Computed values

formula, space group, system, method, remark, result
ZrSiO4, I41/amd, "F on O's site next to P on Si's site, charge +1, spin 1/2, about Cs symmetry, nucleus: O with 1 P at 1.54 Å and 2 Zr at 2.27 to 2.28 Å, 1.54 Å from the atom with the most spin", r2SCAN on HSE06 geometries, this charge is never the stable one, ¹⁷O quadrupolar coupling constant CQ -5.08 MHz; Voronoi atomic spin population ρ 0.083 electrons
amorphous Ga-Zn oxide (Ga:Zn = 1:2), -, "O atom (bonded to 4 Zn; 2.98 Å from the defect) at an O vacancy holding one H (charge -1; as H on metal; the missing O was bonded to 1 Ga and 3 Zn; nearest metals Zn at 1.3 Å, Ga at 1.7 Å, Zn at 2.0 Å, Zn at 2.1 Å and Zn at 3.2 Å)", r2SCAN, "such values missed their lab check; a learned potential made the glass; it may ionize in a larger cell; metals trap two of the electrons, and in HSE06 such forms are almost never as stable as charge +1", C_Q(¹⁷O) 2.24 MHz; asymmetry parameter η of the electric field gradient tensor 0.89
reaction HfCp(NH)Cl2* → HfCpCl2* + NH* on Hf/N-terminated HfN(100), -, -, optB88-vdW//rev-vdW-DF2, this method puts whole depositions too far uphill, ΔEr (each adsorbed species calculated separately) 1.33 eV
tungsten disilicide, No. 139, "Pd diffusion via vacancies, on W's site, paired with a vacancy of W", RPBE on r2SCAN geometries, not checked against measurements; may not be converged with the cell's size, solute–vacancy binding energy (positive = attractive) 0.32 eV
amorphous InGaO_x (In/Ga = 3/1), -, "H atom (neighbours Ga at 1.54 Å (which has 3 O); nearest O at 2.27 and 2.75 Å) at an O vacancy holding one H (charge 0; as H on metal; the missing O was bonded to 2 In and 1 Ga; nearest metals In at 2.0 Å, Ga at 2.2 Å, Ga at 2.9 Å, In at 3.3 Å and In at 3.6 Å)", r2SCAN, not checked against measurements; a learned potential made the glass; it may ionize in a larger cell; this form is never the stable one in HSE06, ¹H a_iso 37.8 MHz; A_min(¹H) (hyperfine principal value of smallest magnitude) 34.0 MHz; ¹H HFCC (intermediate-magnitude principal component) 35.1 MHz; largest-magnitude principal value of the ¹H hyperfine tensor 44.3 MHz
ZB gallium arsenide, -, "Be_Ga–Vac_Ga center, net spin 2 μB at charge -2 and 1 μB at charge -3", HSE06, the pair isn't bound at some charges; such energies were too low in their lab check, "vertical emission energy for radiative capture of an electron by the defect in charge state -2 0.46 eV; vertical optical transition energy for electron ionization at q = -3 0.81 eV; vertical luminescence energy for valence-band hole capture, initial defect charge -3 0.54 eV; vertical photoionization energy for hole emission from charge state -2 0.89 eV"
Si(110)/SiO2 interface, -, "Si dangling bond (backed by three Si, a centre of the Pb family) with added Cl near the interface, 0.8 Å into the Si from interface 2", HSE06, "one site in one model; the site was built around H, so may be tight; a lower structure may be missing; not checked against measurements", "detachment energy of chlorine as a free atom, with the charge state staying at 0 2.91 eV; binding energy relative to an isolated Cl atom with the Fermi level at the Si valence band maximum (positive = bound) 2.74 eV; binding energy Eb with respect to a free Cl atom (EF at Si mid-gap, Eb > 0 if bound) 2.91 eV; Cl detachment energy to a free atom (electron chemical potential at the Si conduction band bottom, positive if bound) 2.91 eV"
amorphous InZnO_x (In/Zn = 1/5), -, "Zn atom (bonded to 4 O; 3.42 Å from the defect) at an O vacancy (charge +2; the missing O was bonded to 4 Zn; nearest metals Zn at 1.9 Å, Zn at 2.0 Å, Zn at 2.1 Å, Zn at 2.9 Å and Zn at 3.3 Å)", r2SCAN, "not checked against measurements; a learned potential made the glass; without the cell's charged background, about 0.2 eV higher per unit of positive charge; with the core hole its sign may differ", "Zn 1s BE shift (initial state only) vs. mean Zn BE of the defect-free film 0.04 eV; Zn 1s binding energy shift without final-state effects, relative to the same atom in the absence of the defect 0.01 eV"
amorphous GaZnO_x (Ga/Zn = 2/1), -, "O atom (bonded to 2 Ga and 1 Zn; 2.59 Å from the defect) at interstitial H (charge -1; as H on metal; nearest metals Ga at 1.5 Å, Ga at 2.6 Å, Ga at 2.8 Å, Ga at 3.1 Å and Zn at 3.1 Å)", HSE06 on r2SCAN geometries, such values missed their lab check; a learned potential made the glass; usually not the lowest form at this charge; includes a lasting rearrangement of the glass, C_Q(¹⁷O) 6.01 MHz
"unsupported monoclinic θ-Al2O3(010) film (C2/m, 10 cation layers)", -, "indexed on a 11.8 × 2.9 × 5.6 Å cell, with 6 H2O taken up on each face per 64 Å² cell", r2SCAN+rVV10, the same calculation in HSE06 missed its lab check; sensitive to the arrangement of H; the k-mesh can miss a band edge, ionization energy from the bulk VBM averaged over both surfaces 5.78 eV
the Ni adatom on Ni/Si-terminated δ-Ni2Si(101), -, "ideal cut, lowest-energy termination", PBEsol, not checked against measurements; uses lower magnetic states in which it wasn't relaxed, E_f^eff at 300 °C (relative to stoichiometric bulk) 0.64 eV
aqueous reduction [TiF(OH)(H2O)4]²⁺ + H⁺ + e⁻ → [TiF(H2O)5]²⁺, -, -, LC-ωPBE-D3(BJ)/SMD//B3LYP-D4 with no outer waters, the same calculation in ωB97M-V/SMD missed its lab check; the method's mean absolute error on like measurements is 0.44 V, standard electrode potential vs SHE 0.80 V
"AlH(CH3)2 on Cp-covered NiAl(110) (mixed Al/Ni termination, initially 3.7 Cp ligands per nm²)", -, 1.64 nm² cell, RPBE//rev-vdW-DF2, "the same calculation in rev-vdW-DF2 missed its lab check on clean surfaces; the layer rearranges into a higher form than its reference, and a lower one may exist", adsorption energy E_ads (negative = bound) -0.27 eV
the reaction NiCp(NO)* + H* → Ni(NO)* + CpH* on Al-terminated Ni2Al3(10-11), -, -, harmonic transition-state theory on optB88-vdW//rev-vdW-DF2, "the same calculation in rev-vdW-DF2 missed its lab check on barriers; a ligand is bound by another atom than usual; probably too high; only an estimate, as no saddle converged", "log10 of the reverse rate constant in s⁻¹ at 300 °C, per site at unit coverages -6.8"
4H-silicon carbide, No. 186, "Ga_Si–S_C center, 4H polytype, charge 0, spin 1/2, on the hexagonal site of C and the hexagonal site of Si, about C1 symmetry, nucleus: S with 3 Si at 2.16 to 2.19 Å and 1 Ga at 2.28 Å, part of the defect, 2.19 Å from the atom with the most spin", DD-PBE0 on HSE06 geometries, may not be the lowest state of this charge; the cell is far too small for this state; sensitive to the k-mesh; the isotropic part lacks core polarization, A_iso(³³S) 60.9 MHz; ³³S anisotropic hf interaction constant b (A_parallel = a_iso + 2b) 1.52 MHz
Zn segregated to the coincidence interface between Ru(0001) and N-terminated TaN(0001) in the WC structure, -, "one solute atom per 1.01 nm², matched at 16:13 surface cells, rotated by 13.9°, TaN strained by 2.2% and 2.2%", r2SCAN, "not checked against measurements; an idealized interface, with no sites tried inside the TaN; the fracture surfaces are metastable", "free-surface segregation energy, solute on the TaN fracture surface, referenced to a substitutional site in bulk ruthenium (negative if bound) -0.67 eV"